1. amorphous WO3 with 4.1 OH per nm² (a model of tungsten's native oxide), carrying the product of O-H* + MoO2Cl2 → O-MoO2Cl* + HCl, reaction MoO2Cl* + H2 → (MoO2Cl·H2)* (with its H-H bond parted), simulation cell cross-section 1.46 nm²: r2SCAN+rVV10 (remark: not checked against measurements; a spin crossing wasn't calculated; one patch of a glass that a learned potential made; the path was followed in a higher electronic state; the precursor's own reaction is doubtful) activation barrier (from the adsorbed state) 1.74 eV, transition-state energy (relative to the separated reactants) 1.71 eV
2. wurtzite GaN, Cd dopant on a Ga site complexed with a Si dopant on a Ga site, spin-polarized, total moment 1 μB at charge state +1 and 0 μB at charge state 0: HISS + one-dimensional multiphonon theory with HSE06 coupling (remark: such values missed their lab check badly, and real capture can be far faster) direct multiphonon capture cross-section at 300 K (hole capture at charge 0) 9.9e-16 cm²
3. gaseous EtCOMe⁺, doublet, cation of: 2-butanone: ωB97X-D3(BJ) highest Hirshfeld spin population on one CH3 group 0.10, Hirshfeld spin population on the CH2 group 0.13, Hirshfeld spin population on the C atom that bears no H 0.07, Hirshfeld spin population on the O atom 0.67
4. gas-phase dissociative electron attachment e⁻ + SiCl(OMe)3 → SiCl(OMe)2 + OCH3⁻: PBE0-D3(BJ)//ωB97X-D3(BJ) (remark: not checked against measurements) thermochemical threshold energy at 0 K 3.56 eV
5. a Si dangling bond (backed by two O and one Si) near the interface of SiO2 on Si(001) (model 2), 0.9 Å into the amorphous SiO2 from interface 1, total charge 0, reaction: Si• + HCl → Si-Cl + H: r2SCAN+rVV10 (remark: one path at one site in one model; a route with other bond changes is lower; not checked against measurements) forward barrier 0.62 eV, reverse barrier 0.41 eV
6. [Ru(NO₃)(H₂O)₅]2+ cation in aqueous media, octahedral, doublet, ligand bound by 1 O; ligand, in any protonation state: nitrate: B3LYP-D4/C-PCM with no outer waters highest harmonic wavenumber 3775 cm-1
7. glassy InGaZnO₄, O atom (bonded to 1 In and 2 Ga; 3.40 Å from the defect) at interstitial H (charge +1; as a hydroxyl; nearest metals In at 2.3 Å, Ga at 2.4 Å, In at 2.5 Å, Ga at 2.6 Å and Ga at 2.9 Å): HSE06 on r2SCAN geometries (remark: such values missed their lab check; a learned potential made the glass) quadrupole coupling C_Q of ¹⁷O 5.34 MHz
8. gas-phase dissociative ionization e⁻ + furan → C4H3O⁺ (SMILES [c]1ccoc1) + H + 2 e⁻: r2SCAN-D4//ωB97X-D3(BJ) thermochemical threshold energy at 0 K 13.66 eV
9. B-Ta2O5 (C2/c), Er on Ta's site: DFT-r2SCAN distance from the Er atom to its nearest neighbour, O (charge 0) 2.06 Å, displacement of the Er atom from the lattice site (charge 0) 0.32 Å, distance from the Er atom to its nearest neighbour, O (charge -1) 2.10 Å, displacement of the Er atom from the lattice site (charge -1) 0.13 Å
10. Li and B co-doped wurtzite ZnO (8.33% and 8.33% of cation sites, respectively), zero stress, one Zn₄₀Li₄B₄O₄₈ special quasirandom structure (SQS): DFT-PBEsol (remark: not checked against measurements) lattice constant a 3.197 Å, lattice constant c 5.107 Å
11. the aqueous cleavage of the Si-H bond of Si(SiH3)(NH2)(OH)-H (a cluster model of silicon with nitrogen) by HF, 3 further explicit waters, etchant at 1 mol/L, associative path: LC-ωPBE-D3(BJ)/SMD//B3LYP-D4 (remark: this method missed its lab check; probably overstates the barrier, as another protonated group would leave first) Gibbs energy barrier at 25 °C (largest rise from the reactants or any minimum reached first, even off the path) 96.3 kJ/mol, log10 of the Eyring rate per bond in s⁻¹ (25 °C, 1 mol/L of etchant) -4.1
12. amorphous SiO₂ surface with an OH density of 4.1 nm⁻², reaction O-H* + Ru(EtCp)2 → O-Ru(EtCp)* + EtCpH (Ru(EtCp)2 = bis(ethylcyclopentadienyl)ruthenium) at a full inhibitor layer of HCOOH (bound by HCOOH + OH* → CHO2* + H2O; 4.1 per nm²), less one molecule per cell,, 1.45 nm² supercell, gas pressure 10 Pa: transition-state theory on ωB97M-V//r2SCAN+rVV10 (remark: not checked against measurements; from a constrained structure, not a true saddle; one patch of a glass that a learned potential made; the slab has a lower form; with estimated vibrations) Arrhenius activation energy of the reaction from the adsorbed state (250 °C) 3.18 eV, log10 of the rate constant of the reaction from the adsorbed state in s⁻¹ (250 °C) -19.5, log10 of the reverse rate constant in s⁻¹ (250 °C) 5.4, log10 of the reaction probability per collision (250 °C) -29.7